DFT results

PBE0-D3(BJ) gives gaseous GaHEt2 a dipole moment of 0.68 D, a HOMO energy of -7.02 eV, a computed HOMO-LUMO gap of 6.04 eV, a zero-point energy of 355.6 kJ/mol, a standard entropy at 298 K of 382 J/(mol K) and a harmonic wavenumber of the strongest infrared band of 1919 cm-1. ωB97M-V without VV10//ωB97X-D3(BJ) predicts that gaseous Rh(dmae) (name: (2-dimethylaminoethoxo)rhodium) (remark: a ground state's spin is unsure; spin-contaminated) has a dipole moment of 4.47 D. scalar-relativistic r2SCAN gives a two-atom system of uncharged Mg and Cl in free space (lowest-energy state found, μ > 0 for Cl(δ+) polarity) a dipole moment (0.9 Å apart) of 1.18 D, a dipole moment (1 Å apart) of 1.14 D, a dipole moment (1.1 Å apart) of 0.75 D, a dipole moment (1.2 Å apart) of 0.23 D, a dipole moment (1.3 Å apart) of -0.15 D and a dipole moment (1.4 Å apart) of -0.40 D. ωB97X-D3(BJ) gives gaseous Hdmpd (Hdmpd: 2,4-dimethyl-1,3-pentadiene, dmpd: 2,4-dimethylpentadienyl) a dipole moment of 0.53 D. PBE0-D3(BJ) predicts that gaseous LaI2 has a dipole moment of 5.31 D, a HOMO energy of -4.50 eV, a computed HOMO-LUMO gap of 2.18 eV, a zero-point energy of 2.3 kJ/mol, a standard entropy at 298 K of 353 J/(mol K) and a harmonic wavenumber of the strongest infrared band of 188 cm-1. ωB97X-D3(BJ) gives gaseous Ru(CH3)Cp(CO) a dipole moment of 2.62 D. scalar-relativistic r2SCAN predicts that a two-atom system of uncharged Zn and Sb in free space (lowest-energy state found, μ > 0 for Sb(δ+) polarity) has a dipole moment (1.3 Å apart) of -0.39 D, a dipole moment (1.4 Å apart) of -0.76 D, a dipole moment (1.5 Å apart) of -1.09 D, a dipole moment (1.6 Å apart) of -1.38 D, a dipole moment (1.8 Å apart) of -1.88 D and a dipole moment (2 Å apart) of -2.26 D. PBE0-D3(BJ) predicts that gaseous BiBr3 has a dipole moment of 3.21 D, a HOMO energy of -8.25 eV, a computed HOMO-LUMO gap of 5.63 eV, a zero-point energy of 5.3 kJ/mol, a standard entropy at 298 K of 376 J/(mol K) and a harmonic wavenumber of the strongest infrared band of 220 cm-1. scalar-relativistic r2SCAN predicts that a two-atom system of uncharged Cu and Sn in free space (lowest-energy state found, μ > 0 for Sn(δ+) polarity) has a dipole moment (2.2 Å apart) of -0.72 D. PBE0-D3(BJ) predicts that gaseous MoF5(SMe) has a dipole moment of 3.95 D, a HOMO energy of -8.54 eV, a computed HOMO-LUMO gap of 3.86 eV, a zero-point energy of 135.1 kJ/mol, a standard entropy at 298 K of 424 J/(mol K) and a harmonic wavenumber of the strongest infrared band of 710 cm-1. ωB97X-D3(BJ) predicts that gaseous Al((CH3)3CNH)Cl2 has a dipole moment of 2.88 D. ωB97M-V without VV10//ωB97X-D3(BJ) gives gaseous SnMe3(dmae) (name: (2-dimethylaminoethoxo)trimethyltin) a dipole moment of 2.63 D.